## CTa7 (C2/m)
DFT (r2SCAN) results
mean atomic volume: 16.7 Å³/atom

## C6Ti5Zr(131) surface (C2/m)
DFT (r2SCAN) results
E_surf: 1.72 J m-2

## Ba5NiO2 (P-1)
DFT (r2SCAN) results
enthalpy of formation: -1.37 eV/atom

## rubidium hexafluorogermanate (Cc)
DD-RSH-CAM with spin-orbit coupling results
calculated bandgap energy: 10.30 eV

## Nb3Mn2Ge (I41/amd), double counting: fixed, bands: r2scan, kelvin: 600
r²SCAN+DMFT at 600 K with a fixed double counting, paramagnetic results
gap in the paramagnetic DMFT spectral function: 0.0 eV
mass enhancement m*/m from DFT+DMFT: 1.40
linear specific-heat coefficient γ (DMFT, per f.u.): 19.1 mJ/(mol K²)
maximum single-axis long-lived local moment of the paramagnetic phase from DMFT: 0.50 Bohr magnetons
maximum instantaneous local moment along a single axis (DMFT): 2.08 Bohr magnetons

## CuGe2N3 (Cmc21)
DFT (r2SCAN) results
mean atomic volume: 11.2 Å³/atom

## F2Na15O18ReSn4 (P-1)
GW (G₀W₀@HSE06) results
calculated bandgap energy: 5.25 eV

## Sr5VSb4 (R3)
DFT (r2SCAN) results
crystallographic density Dx: 4.84 g/cm³
formation energy ΔEcp relative to the most competing phases: 47 meV per atom
cohesive energy (E_coh): 3.46 eV/atom